We ran r2SCAN on an O atom (bonded to 3 In and 1 Zn; 2.80 Å from the defect) at interstitial H (charge -1; as H on metal; nearest metals Zn at 1.6 Å, Zn at 1.7 Å, Zn at 2.9 Å, Zn at 3.1 Å and In at 3.3 Å) in amorphous InGaZnO4 of low density (5.53 g/cm³) (remark: such values missed their lab check; a learned potential made the glass; usually not the lowest form at this charge) and found that its ¹⁷O quadrupole coupling constant (C_Q) is 1.89 MHz and its ηQ is 0.77.